Computed values

According to r2SCAN, a rhodium-on-hafnium substitution in baddeleyite-type HfO₂ (spin magnetic moments of 1 and 0 μB in charge states -2 and -3, respectively, metastable in charge state -3) (remark: a lower electronic state was found; one vibration describes it poorly; the host also self-traps holes; such values missed their lab check) has a PL FWHM (0 K, hole capture, initial charge -3) of 0.46 eV.

At the HISS level, iron in an interstitial position in beta-Si₃N₄ (spin magnetic moments of 2 and 3 μB in charge states 0 and -1, respectively, metastable in charge state -1) (remark: such values missed their lab check) shows a PL FWHM (0 K, hole capture, initial charge -1) of 0.62 eV.

At the r2SCAN level, a palladium-on-silicon substitution in 4H-SiC in P6₃mc, hexagonal (hexagonal Si site, spin moment 3 μB in charge state -1 and 2 μB in charge state -2) (remark: such values missed their lab check) shows a PL FWHM (0 K, hole capture, initial charge -2) of 0.33 eV.

According to r2SCAN, a copper-on-hafnium substitution in monoclinic hafnium zirconium oxide HfZrO₄ in Pc, monoclinic (μ_tot(q = -2) = 1 μB, μ_tot(q = -3) = 0 μB) (remark: one vibration describes it poorly; the host also self-traps holes; such values missed their lab check) has a PL FWHM (0 K, hole capture, initial charge -3) of 0.45 eV.

At the HISS level, a tellurium-on-oxygen substitution in α-quartz SiO₂ (μ_tot(q = +3) = 1 μB, μ_tot(q = +2) = 2 μB) (remark: it has rearranged away from the named sites; an unsure charge correction; such values missed their lab check) shows a spectral width of the emission at T = 0 K (e⁻ capture, initial q = +3) of 0.67 eV.

According to r2SCAN, a substitutional scandium impurity in Si (spin magnetic moments of 0 and 1 μB in charge states +1 and 0, respectively, metastable in charge state +1) (remark: one charge would lose its carrier to a band; such values missed their lab check) has a spectral width of the emission at T = 0 K (e⁻ capture, initial q = +1) of 0.07 eV.

At the r2SCAN level, hydrogen in an interstitial position in zinc-blende SiGe (chemically ordered alloy, total spin moment of 0 μ_B in the +1 charge state and 1 μ_B in the 0 charge state, with the 0 state in a metastable geometry) (remark: one charge is never the lowest (negative U); such values missed their lab check) shows a spectral width of the emission at T = 0 K (e⁻ capture, initial q = +1) of 0.08 eV and a PL FWHM (0 K, hole capture, initial charge 0) of 0.09 eV.

At the HSE06 level, a nitrogen vacancy defect paired with hydrogen in an interstitial position in gallium nitride GaN (μ_tot(q = +1) = 1 μB, μ_tot(q = 0) = 0 μB) (remark: one charge is never the lowest (negative U); such values missed their lab check) shows a PL FWHM (0 K, hole capture, initial charge 0) of 0.44 eV.